CaH4MgO4, two-dimensional crystal
functional: HSE03
electron affinity: 1.16 eV

cubic Mg2SnO4 (space group #227), in the Mg2GeO4 lattice
functional: DFT-PBEsol
mean distance to the nearest neighbour: 1.942 Å
mean distance from the Sn site to its 4 nearest neighbours: 1.922 Å

hexagonal ZnGeN2 (space group #187)
functional: rev-vdW-DF2
energy of formation: 0.63 eV per atom

hexagonal RuNbCN (space group #187)
functional: PET-OMAD-S (machine-learned potential)
lowest optical phonon at the zone centre (negative if imaginary): -120.4 cm⁻¹

InGa3N4 (space group P-6m2), on the lattice of InAl3N4
functional: DFT-r2SCAN
mean electron mass: 0.17 electron masses

orthorhombic Sn2ZrTiO6 (space group #25), [001] axis strained by +3%, remaining dimensions unchanged
functional: MACE-MPA-0 (machine-learned potential)
energy relative to the unstrained cell: 1.818 meV/atom
uniaxial stress, positive in tension: 1.287 GPa

tetragonal Hf2TiVN4 (space group #99), -3.6% axial strain in the [100] direction
functional: optB88-vdW
density of states within about 0.2 eV of the Fermi level: 0.507 states/eV per atom

trigonal ZrRe2O8 (space group #164)
functional: PBE+D3(BJ)
remark: doubtful
mean distance to the nearest neighbour: 1.805 Å
mean distance from the Re site to its 4 nearest neighbours: 1.786 Å